| Compound | Space group | Functional | Result |
|---|---|---|---|
| NbV7Ru4 | Cm, no. 8 | PBEsol | average distance d_avg from V to the 8 nearest atoms 2.582 Å; average distance d_avg from Nb to the 8 nearest atoms 2.618 Å |
| Nb5VMo2 | C2, no. 5 | PBEsol | average distance d_avg from V to the 8 nearest atoms 2.764 Å; average distance d_avg from Nb to the 8 nearest atoms 2.787 Å |
| Fe6Ga3Al2V | Immm, no. 71 | PBEsol | average distance d_avg from V to the 8 nearest atoms 2.452 Å |